| formula | system | theory | remark | result |
|---|---|---|---|---|
| H-passivated Si(111) | reaction BCl3(g) + H* → BCl2* + HCl(g) (exchange with a surface group; the two bonds swap partners) at a surface Si atom, computational cell spanning 1.15 nm^2 | transition-state theory on RPBE//r2SCAN+rVV10 | not checked against measurements | log10 of the number of barrier crossings per second per free site from the gas at 1 Torr and 400 °C -14.3; log10 of the number of barrier crossings per second per free site from the gas at 1 Torr and 600 °C -10.5; log10 of the number of barrier crossings per second per free site from the gas at 1 Torr and 800 °C -8.0; log10 of the number of barrier crossings per second per free site from the gas at 1 Torr and 1000 °C -6.3 |
| NH2/NH-terminated β-Si3N4(0001) (6.0 NH2 nm⁻², 6.0 NH nm⁻²) | reaction N-H* + Si2Cl6 → N-Si(SiCl3)Cl2* + HCl (first ligand exchange; SiCl3 = trichlorosilyl), 1.50 nm² simulation cell | transition-state theory on HSE06-D3(BJ)//r2SCAN+rVV10 | r2SCAN+rVV10 missed its lab check on barriers | log10 of the number of barrier crossings per second per free site from the gas at 1 Torr, 100 °C 4.4; log10 of the number of barrier crossings per second per free site from the gas at 1 Torr, 200 °C 3.3; log10 of the number of barrier crossings per second per free site from the gas at 1 Torr, 300 °C 2.6; log10 of the number of barrier crossings per second per free site from the gas at 1 Torr, 400 °C 2.1; log10(k/s⁻¹) from the adsorbed state at 100 °C 4.9; log10(k/s⁻¹) from the adsorbed state at 200 °C 6.6 |
| Si0.5Ge0.5(100)-(2×1) slab with every dimer atom bonded to a single H | etch step (*Si)GeF3 + HF(g) → *SiH + GeF4(g) (HF breaking the last Ge-Si back bond; once the site has reacted with 2 HF), bonded neighbors of one Ge in the initial state: F (1.72 Å), F (1.74 Å), F (1.74 Å), Si (2.39 Å), lateral cell area 1.22 nm² | transition-state theory on HSE06-D3(BJ)//r2SCAN+rVV10 | r2SCAN+rVV10 missed its lab check on barriers; a lower path may exist; one random arrangement of the alloy | common logarithm of the reaction frequency per free site in s⁻¹ at 25 °C, gas supplied at 1 Torr -27.5; common logarithm of the reaction frequency per free site in s⁻¹ at 250 °C, gas supplied at 1 Torr -14.6; common logarithm of the reaction frequency per free site in s⁻¹ at 600 °C, gas supplied at 1 Torr -7.6; log10(k/s⁻¹) from the adsorbed state at 25 °C -22.9; log10(k/s⁻¹) from the adsorbed state at 250 °C -7.9; log10(k/s⁻¹) from the adsorbed state at 600 °C 0.1 |
| geminal-silanol-terminated α-quartz SiO2(0001) (9.7 OH nm⁻²) | etch step (*O)2SiCl2 + Cl2(g) → (*O)SiCl3 + *OCl (Cl2 breaking the Si-O back bond), lateral cell size: 1.44 nm² | transition-state theory on RPBE//r2SCAN+rVV10 | r2SCAN+rVV10 missed its lab check on barriers; a lower path may exist | decadic logarithm of the barrier-crossing frequency per vacant site in s⁻¹ from the gas at 1 Torr and 25 °C -49.2; decadic logarithm of the barrier-crossing frequency per vacant site in s⁻¹ from the gas at 1 Torr and 250 °C -27.3; decadic logarithm of the barrier-crossing frequency per vacant site in s⁻¹ from the gas at 1 Torr and 600 °C -15.6 |
| otherwise H-passivated Ge(001)-2×1 surface | reaction NH3(g) → NH2* + H* (dissociative adsorption) at the two atoms of one dimer (bare Ge and bare Ge), 2.56 nm² simulation cell | transition-state theory on RPBE//r2SCAN+rVV10 | r2SCAN+rVV10 missed its lab check on barriers | log10 of the number of barrier crossings per second per free site from the gas at 1 Torr, 300 °C -3.2; log10 of the number of barrier crossings per second per free site from the gas at 1 Torr, 400 °C -2.4; log10 of the number of barrier crossings per second per free site from the gas at 1 Torr, 500 °C -1.8; log10(k/s⁻¹) from the adsorbed state at 300 °C 2.0; log10(k/s⁻¹) from the adsorbed state at 400 °C 3.5; log10(k/s⁻¹) from the adsorbed state at 500 °C 4.6 |
| chlorinated α-Al2O3(0001), with 5.1 terminal Cl and 5.1 bridging OH per nm² | etch step *AlCl + *OH + HCl(g) → *AlCl-Cl + H2O(g) (HCl turning OH into H2O), in-plane supercell area: 1.37 nm2 | transition-state theory on ωB97M-V//r2SCAN+rVV10 | not checked against measurements | common logarithm of the reaction frequency per free site in s⁻¹ at 25 °C, gas supplied at 1 Torr -21.4; common logarithm of the reaction frequency per free site in s⁻¹ at 250 °C, gas supplied at 1 Torr -11.3; common logarithm of the reaction frequency per free site in s⁻¹ at 600 °C, gas supplied at 1 Torr -5.9; log10(k/s⁻¹) from the adsorbed state at 25 °C -13.4 |
| LaF3(0001) facet | ligand transfer F* + TiCl4 → Cl* + TiFCl3, which hands Cl to a top La atom (originally bonded to 9 F), in-plane supercell area: 1.33 nm2 | transition-state theory on RPBE//r2SCAN+rVV10 | r2SCAN+rVV10 missed its lab check on barriers; a higher saddle may lie on the way; other bonds change too; the products lie above the transition state; the saddle may be that of another motion | common logarithm of the reaction frequency per free site in s⁻¹ at 350 °C, gas supplied at 1 Torr -4.7 |
| otherwise H-terminated 4H-SiC(000-1) with bilayer steps | reaction GeH4(g) → GeH3* + H* (dissociative adsorption) at two neighbouring atoms of a step's edge (bare Si and bare Si), 2.62 nm² simulation cell | transition-state theory on r2SCAN+rVV10 | this method missed its lab check on barriers; a barrierless path may exist; a spin crossing wasn't calculated; a structure isn't fully relaxed; its electronic state is in doubt | log10 of the number of barrier crossings per second per free site from the gas at 1 Torr, 1100 °C 3.8; log10 of the number of barrier crossings per second per free site from the gas at 1 Torr, 1350 °C 3.9; log10 of the number of barrier crossings per second per free site from the gas at 1 Torr, 1600 °C 3.9 |
| slab of AlN(0001) passivated with OH on ¾ of its uppermost Al atoms and H2O on the remaining ¼ | etch step *Al + *OH + HF(g) → *Al-F + H2O(g) (HF turning OH into H2O), in-plane supercell area: 1.00 nm2 | transition-state theory on HSE06-D3(BJ)//r2SCAN+rVV10 | not checked against measurements; the polar slab has an unscreened field; the surface is metastable, as it has a lower form | common logarithm of the reaction frequency per free site in s⁻¹ at 250 °C, gas supplied at 1 Torr 3.3; common logarithm of the reaction frequency per free site in s⁻¹ at 600 °C, gas supplied at 1 Torr 2.5 |